Calculated properties

## Co (P63/mmc), cleavage through a sheet of Pd on Co sites in the (0001) plane, 4.78 Pd per nm² or 1 per 4 primitive cells of the plane, neutral cell, cut between atomic planes 1.98 Å apart
r²SCAN+rVV10 on rescaled PBEsol geometries results
remark: the same calculation in PBEsol missed its lab check
segregation energy per Pd atom from the bulk to the relaxed fracture surface (negative for an embrittler): -0.62 eV
relative shift of the relaxed separation work from the pure-crystal value: -9.2 %